Q: What does PBEsol give for BaIn (Pm-3m)?
A: The D<sub>calc</sub> is 5.740 g cm⁻³, the mean distance to the closest neighbouring atom is 3.618 Å, the a is 4.178 Å and the minimum distance from In to any other atom is 3.618 Å.

Q: What does r2SCAN give for Pb<sub>3</sub>Cd<sub>4</sub>S<sub>6</sub>Se (R3m, no. 160)?
A: The D<sub>calc</sub> is 5.382 g cm⁻³, the mean distance to the closest neighbouring atom is 2.634 Å, the a is 4.207 Å, the unit cell dimension c is 81.06 Å and the average Pb-site bond length (4 nearest neighbors) is 2.885 Å.

Q: What does PBEsol give for AlMoNb<sub>2</sub> (Fm-3m, no. 225)?
A: The D<sub>calc</sub> is 7.805 g cm⁻³, the mean distance to the closest neighbouring atom is 2.773 Å, the a is 6.405 Å and the average Al-site bond length (8 nearest neighbors) is 2.773 Å.

Task: estimate the r2SCAN result for ordered MoGe<sub>0.75</sub>Sn<sub>0.25</sub> (Amm2, no. 38) (pressure: 1 GPa).
Answer: D<sub>calc</sub> 7.429 g cm⁻³, mean distance to the closest neighbouring atom 2.460 Å and average Mo-site bond length (4 nearest neighbors) 2.555 Å

Task: estimate the r2SCAN result for CdInCsCl<sub>6</sub> (P312, no. 149).
Answer: D<sub>calc</sub> 3.113 g cm⁻³, mean distance to the closest neighbouring atom 2.654 Å, a 6.717 Å, unit cell dimension c 7.820 Å and average In-site bond length (6 nearest neighbors) 2.538 Å

Q: What does PBEsol give for ordered W<sub>0.5</sub>Mo<sub>0.5</sub>IrRu<sub>2</sub> (Amm2, no. 38)?
A: The D<sub>calc</sub> is 15.91 g cm⁻³, the mean distance to the closest neighbouring atom is 2.673 Å, the a is 4.339 Å, the lattice parameter b is 5.440 Å, the unit cell dimension c is 9.450 Å and the average Ru-site bond length (12 nearest neighbors) is 2.700 Å.

Task: estimate the HSE06 result for CdAg<sub>2</sub>GeS<sub>2</sub>Se<sub>2</sub> (Fmm2, no. 42).
Answer: D<sub>calc</sub> 5.190 g cm⁻³, mean distance to the closest neighbouring atom 2.395 Å, a 8.041 Å, lattice parameter b 8.255 Å, unit cell dimension c 12.01 Å and average Cd-site bond length (4 nearest neighbors) 2.631 Å

Q: What does r2SCAN give for Hg<sub>3</sub>Pb<sub>3</sub>S<sub>4</sub>Te<sub>2</sub> (P3m1, no. 156)?
A: The D<sub>calc</sub> is 6.511 g cm⁻³, the mean distance to the closest neighbouring atom is 2.719 Å, the a is 4.487 Å, the unit cell dimension c is 23.51 Å and the average Pb-site bond length (4 nearest neighbors) is 2.914 Å.